Within RPBE//r2SCAN+rVV10, the reaction N(surface) + H2O(g) + 1/2 H2(g) → O(surface) + NH3(g) on initially bare ZrN(100) in which 4.8 N per nm² have been substituted by O (0.84 nm^2 surface supercell) (remark: not checked against measurements) is found to have an avg. reaction energy, zero to current coverage of -0.20 eV and an incremental reaction energy, averaged from 2.4 per nm² up to this coverage of -0.13 eV.

La migration by the vacancy mechanism in CoSi2 (Fm-3m) (on Si's site, paired with a vacancy of Si) was studied in PBEsol on r2SCAN geometries (remark: not checked against measurements; a structure wasn't relaxed in its final electronic state; an upper bound; activation energies built on it missed their lab check), where its barrier to long-range 3D migration equals 3.76 eV.

Within hybrid DFT (HSE06), near-interface Si dangling bond (back bonds: 2 Si, 1 O) in HfO2 on Si(001) (0.4 Å into the Si from interface 1, the upper (001) face of Si against HfO2, total charge 0, reaction: Si• + NH3 → Si-NH2 + H) (remark: one path at one site in one model; the bonds that change differ from those named; the released atom ends up bonded, not free; not checked against measurements) is found to have an energy at the top of the minimum-energy path relative to the unreacted neutral dangling bond and isolated NH3 of 0.88 eV.

Within DFT (r2SCAN), an O atom (bonded to 2 In and 2 Zn; 3.19 Å from the defect) at interstitial H (charge -1; as H on metal; nearest metals Zn at 1.6 Å, In at 1.9 Å, Ga at 3.4 Å, Zn at 3.5 Å and Zn at 3.5 Å) in non-crystalline In–Ga–Zn oxide with [In]:[Ga]:[Zn] = 2:1:2 (remark: such values missed their lab check; a learned potential made the glass; usually not the lowest form at this charge) is found to have a ¹⁷O QCC (C_Q) of 0.98 MHz and an electric field gradient asymmetry parameter of 0.55.

Within PW6B95-D3(BJ)//ωB97X-D3(BJ), the product complex of the gas-phase abstraction Pt(CH3)3Cp + F → Pt(CH2)(CH3)2Cp + HF (S = 1/2) (remark: not checked against measurements) is found to have a ΔH(298 K) relative to separated reactants of -177.5 kJ/mol.

Within PBEsol ΔSCF on r2SCAN+rVV10 geometries, an O atom (bonded to H and C) of intact adsorbed EtCOOH on clean Ge(100)-p(2×2) with buckled dimers (0.78 nm⁻² coverage) (remark: not checked against measurements; less sure, as electrons probably drifted into a level that the hole pulls down) is found to have a core-level O 1s binding-energy shift (relative to O bonded to H and C in gaseous EtCOOH) of -1.35 eV.

Within ωB97M-V//ωB97X-D3(BJ), the gas-phase ion-pair formation e⁻ + Zr(tBu)(OMe)3 → Zr(tBu)(OMe)2⁺ + OCH3⁻ + e⁻ (remark: not checked against measurements) is found to have a thermochemical threshold at 0 K of 8.98 eV.

interstitial hydrogen close to the interface between pseudomorphic In0.5Ga0.5P and GaAs(001) (4.2 Å into the GaAs from interface 1, bonded to 1 As + 1 Ga at charge +1, bonded to 1 Ga at charge -1, Fermi level at the VBM of GaAs, against H2 molecules) was studied in DFT (r2SCAN) (remark: one site in one model; not checked against measurements), where its ΔH_f (q = +1) equals 0.98 eV, its ΔH_f (q = 0) equals 1.91 eV and its ΔH_f (q = -1) equals 2.18 eV.

O vacancy with 2 added H atoms near the amorphous HfO2/amorphous SiO2 interface (2.0 Å into the a-HfO2 from interface 1) was studied in DFT (r2SCAN) (remark: one site in one model; the passivant doesn't stay bonded at the defect; the defect moves or rebonds away from this site; an unsure charge correction; the same calculation in HSE06 missed its lab check), where its (+4/+2) charge transition level above the VBM of amorphous HfO2 equals 1.78 eV.

A C atom (in C7H9O3Ru; bonded to H, 2 C and Ru; one of 2 alike) of the adsorbed product of the step O-Ru(EtCp)* + O3 → O-Ru(EtCpO3)* (earlier: Ru(EtCp)(dmpd) binds at O-H and loses dmpd as Hdmpd; dmpd = 2,4-dimethylpentadienyl) on α-cristobalite SiO2(101) with 4.9 single silanols per nm² (coverage 0.61 per nm²) was studied in HSE06 ΔSCF on r2SCAN+rVV10 geometries (remark: its lab check passed, but had no case like this; the product may have lower forms), where its C 1s core-level binding energy (CLBE, from the surface's pre-adsorption vacuum level, aligned to one measured peak) equals 290.32 eV.

Sc(Me-amd)3 adsorbed on Al/Sc-terminated Al3Sc(111) precovered with 2.5 CH3CH(CH2)CH3 per nm² (2.03 nm² cell, Me-amd: N,N'-dimethylacetamidinate) was studied in rev-vdW-DF2, where its largest Sc-C bond length inside the adsorbate equals 2.62 Å and its longest C-C bond length in the adsorbate equals 1.51 Å.

The Si_As–v_As center in ZB GaAs (charge -1, spin 1/2, about C1 symmetry, nucleus: Ga with 4 As at 2.44 to 2.46 Å, 4.12 Å from the atom with the most spin) was studied in hybrid DFT (HSE06) (remark: this charge is never the stable one; the isotropic part lacks core polarization), where its gallium-69 hyperfine parameter along the principal axis of weakest coupling equals 138 MHz, its ⁶⁹Ga principal hyperfine coupling constant (second largest in magnitude) equals 140 MHz and its gallium-69 hyperfine parameter along the principal axis of strongest coupling equals 157 MHz.

An O atom (bonded to 4 In; 3.44 Å from the defect) at an O vacancy (charge +2; the missing O was bonded to 2 In and 1 Ga; nearest metals In at 2.2 Å, In at 2.3 Å, Ga at 2.8 Å, Ga at 3.3 Å and Ga at 3.5 Å) in amorphous ternary oxide containing indium and gallium in a mole ratio of 1 to 2 was studied in DFT (r2SCAN) (remark: not checked against measurements; a learned potential made the glass; includes a lasting rearrangement of the glass; without the cell's charged background, about 0.2 eV higher per unit of positive charge; with the core hole its sign may differ), where its O 1s binding energy shift in the initial-state approximation, relative to the O mean in the pristine film equals 0.47 eV and its initial-state O 1s core-level shift (CLS) from the same atom's binding energy in the pristine structure equals 0.10 eV.

Within DFT (r2SCAN), a Zn atom (bonded to 4 O; 2.49 Å from the defect) at interstitial H (charge +1; as a hydroxyl; nearest metals Zn at 2.5 Å, Zn at 2.5 Å, In at 2.7 Å, In at 3.0 Å and In at 3.0 Å) in amorphous In-Zn oxide (In:Zn = 1:1) (remark: not checked against measurements; a learned potential made the glass; without the cell's charged background, about 0.2 eV higher per unit of positive charge; with the core hole its sign may differ) is found to have a Zn 1s binding energy shift in the initial-state approximation, relative to the Zn mean in the pristine film of 0.07 eV and an initial-state Zn 1s core-level shift (CLS) from the same atom's binding energy in the pristine structure of 0.31 eV.

the reaction Ru(Me-amd)2(CO)2* + H* → Ru(Me-amd)(CO)2* + HMe-amd* on Ru(0001) (HMe-amd: N,N'-dimethylacetamidine, Me-amd: N,N'-dimethylacetamidinate) was studied in harmonic transition-state theory on optB88-vdW//rev-vdW-DF2 (remark: the same calculation in rev-vdW-DF2 missed its lab check on barriers; the saddle is only one stage's, and another may be higher; the barrier may be far too high, as the path may not begin at the reactant's lowest pose; DFT didn't follow the whole path), where its 200 °C forward rate constant per site at unit coverages, log10(k/s⁻¹) equals -4.3, its 300 °C forward rate constant per site at unit coverages, log10(k/s⁻¹) equals -0.8 and its 400 °C forward rate constant per site at unit coverages, log10(k/s⁻¹) equals 1.6.

cation-anion co-doped m-ZrO2 (P21/c), Y on 3.12% of cation sites, Cl on 1.56% of anion sites (no applied stress, one SQS realization with cell contents Zr31YO63Cl) was studied in HSE06 on r2SCAN+rVV10 geometries (remark: not checked against measurements), where its HOMO energy relative to the polar Pca2_1 phase, anion-aligned equals -0.07 eV and its conduction-band offset relative to the polar Pca21 phase (anion-aligned) equals -0.17 eV.

Within r2SCAN molecular dynamics, the recoil ejection of F from the surface of m-HfO2(-111) bearing 2.3 nm⁻² terminal and 2.3 nm⁻² bridging OH, then with F substituted for OH at 3.1 nm⁻² (F atom 0.81 Å below the topmost atom, with 2 F-Hf bonds to the surface, 7.957 eV recoil along the outward surface normal, 1.31 nm² cell, 0 K, single trajectory) is found to have a peak retarding force on the recoiling fluorine atom of 2.65 eV/Å, a F rise at F_max of 0.72 Å, a trajectory angle to the surface normal upon detachment of the fluorine of 2 deg, a lateral kinetic energy of the F atom as it clears the surface of 0.00 eV, a substrate kinetic energy as the fluorine atom escapes from the surface of 0.35 eV and a maximum atomic displacement in the slab as the F atom clears the surface of 0.39 Å.

The S_O defect in corundum (Al2O3) (charge +1, spin 1/2, about C2 symmetry, nucleus: O with 4 Al at 1.87 to 2.00 Å, 2.67 Å from the atom with the most spin, mean of 2 alike) was studied in r2SCAN on HSE06 geometries (remark: this charge is never the stable one), where its quadrupolar coupling constant χ of oxygen-17 equals 2.36 MHz and its N↑ − N↓ in the atom's Voronoi cell equals 0.045 electrons.

Interstitial carbon diffusion in zinc-blende InP (path: the lowest for long-range travel, charge +2) was studied in DFT (r2SCAN), where its activation energy for migration equals 1.17 eV.

An In atom (bonded to 4 O and 1 H; to 6 O without the defect; 2.02 Å from the defect) at an O vacancy holding one H (charge -1; as H on metal; the missing O was bonded to 4 In; nearest metals In at 1.8 Å, In at 2.1 Å, In at 2.5 Å, In at 2.5 Å and Ga at 3.4 Å) in non-crystalline In–Ga–Zn oxide with [In]:[Ga]:[Zn] = 4:1:1 was studied in DFT (r2SCAN) (remark: not checked against measurements; a learned potential made the glass; it may ionize in a larger cell; metals trap two of the electrons, and in HSE06 such forms are almost never as stable as charge +1; without the cell's charged background, about 0.2 eV higher per unit of positive charge; with the core hole its sign may differ), where its In 1s binding energy shift in the initial-state approximation, relative to the In mean in the pristine film equals -0.11 eV and its initial-state In 1s core-level shift (CLS) from the same atom's binding energy in the pristine structure equals 0.12 eV.

Within DD-PBE0 on HSE06 geometries, the Ca_Al–Zr_Al center in wurtzite AlN (charge -1, spin 1/2, about Cs symmetry, nucleus: Ca with 4 N at 2.19 to 2.26 Å, part of the defect, 3.23 Å from the atom with the most spin) (remark: the isotropic part lacks core polarization) is found to have an isotropic ⁴³Ca hyperfine coupling a of 0.93 MHz and an anisotropic ⁴³Ca hyperfine constant b (A∥ = a + 2b) of -0.72 MHz.

near-interfacial V_O in a stack of nitrided SiO2 on the polar basal planes of 4H-SiC (5.6 Å into the amorphous SiO2 from interface 1, the Si face, (0001), of 4H-SiC against nitrided SiO2, total charge 0, reaction: Si-Si + H2O → Si-OH + H-Si) was studied in r2SCAN+rVV10 (remark: one path at one site in one model; may include a change elsewhere in the stack; not checked against measurements), where its forward barrier height equals 1.10 eV, its back-reaction barrier, E_b,rev equals 3.40 eV and its reaction energy equals -2.30 eV.

Within r2SCAN ΔSCF on r2SCAN+rVV10 geometries, a Co atom (in C11H10Co2O5; bonded to 5 C and Co) of the adsorbed product of the step CCTBA → CO* + C11H10Co2O5* (CCTBA dissociates at its Co-C bond) on bare Ir(111) (coverage 0.98 per nm²) (remark: not checked against measurements; the product may have lower forms; a charge-transfer final state, so the main line may lie higher; less sure for a transition metal in a compound) is found to have a core-level Co 2p3/2 binding-energy shift (relative to Co bonded to 5 C and Co in gaseous CCTBA, after adding the adsorbate-free surface's work function) of -1.66 eV and a final-state (screening) part of the Co 2p3/2 shift (relative to Co bonded to 5 C and Co in gaseous CCTBA, after adding the adsorbate-free surface's work function) of -2.19 eV.

A surface O atom (bonded to H and 3 La; 0.5 Å above the adsorbate-free surface's top heavy atom) beside reacted EtSH (split into C2H5S (on La) and H (on O)) on clean (0001) surface of hexagonal La2O3 (0.83 nm⁻² coverage) was studied in r2SCAN+rVV10 (remark: other products may be lower), where its d_O-H equals 0.96 Å, its minimum bond distance r_min(O–La) equals 2.58 Å and its maximum bond distance r_max(O–La) equals 2.60 Å.